Calculated properties

gas-phase reaction SiI3N(CH3)2 → CH3NCH2 + SiHI3 | r²SCAN+rVV10//PBE0-D3(BJ) (remark: not checked against measurements) | reaction enthalpy at 298 K: 167.9 kJ/mol
gas-phase reaction SiMe2(NMe2)2 + H2O → SiMe(NMe2)2(OH) + CH4 | PBE0-D3(BJ) | reaction enthalpy at 298 K: -107.9 kJ/mol | reaction entropy at 298 K and 1 bar: -7 J/(mol K)
gas-phase reaction SbH2(OtBu) → SbH2(OH) + Me2C=CH2 | ωB97M-V//PBE0-D3(BJ) (remark: not checked against measurements) | reaction enthalpy at 298 K: 60.6 kJ/mol | Gibbs energy of reaction at 298 K and 1 bar: 9 kJ/mol | Gibbs energy of reaction at 500 K and 1 bar: -26 kJ/mol | Gibbs energy of reaction at 700 K and 1 bar: -62 kJ/mol
the gas-phase reaction TaF4(NiPr2) → TaHF4 + iPrN=CMe2 | PBE0-D3(BJ) (remark: not checked against measurements) | reaction enthalpy at 298 K: 198.1 kJ/mol | reaction entropy at 298 K and 1 bar: 193 J/(mol K)